First-principles data

Q: What does r²SCAN + Boltzmann transport with electron-phonon scattering give for CsCl-type RuSi (Pm-3m) (remark: this method missed its lab check on Hall coefficients for a constant mean free path)?
A: The ordinary Hall effect (OHE) coefficient at 295 K (weak field, negative for electrons) is 3.77 ×10⁻¹⁰ m³/C and the lattice-scattering-limited Hall mobility at 295 K is 88 cm² V⁻¹ s⁻¹.

Q: What does r²SCAN + Boltzmann transport with a constant relaxation time give for Heusler Ni2ZrGa (r2SCAN-relaxed structure) (remark: this method missed its lab check on Hall coefficients for a constant mean free path; the lattice has imaginary phonons at 295 K in one or more functionals; the mean Hall coefficient's sign depends on the scattering that is assumed)?
A: The ordinary Hall effect (OHE) coefficient at 295 K (weak field, negative for electrons) is 0.315 ×10⁻¹⁰ m³/C.

Task: estimate the LAK + Boltzmann transport with a constant mean free path result for cubic ReO3 (Pm-3m) (r2SCAN structure) (remark: the same calculation in r2SCAN missed its lab check).
Answer: ordinary Hall effect (OHE) coefficient at 295 K (weak field, negative for electrons) -2.46 ×10⁻¹⁰ m³/C

Task: estimate the LAK + Boltzmann transport with a constant mean free path result for Ta6Ga5 (#194) (r2SCAN-relaxed structure) (remark: the same calculation in r2SCAN missed its lab check).
Answer: ordinary low-field Hall coefficient R_H for B ∥ a at 295 K (negative for electrons) 6.87 ×10⁻¹⁰ m³/C, low-field ordinary Hall coeff. (295 K, B ∥ c, n-type negative) 7.30 ×10⁻¹⁰ m³/C and ordinary ⟨R_H⟩ (295 K, B → 0, orientation average) 7.01 ×10⁻¹⁰ m³/C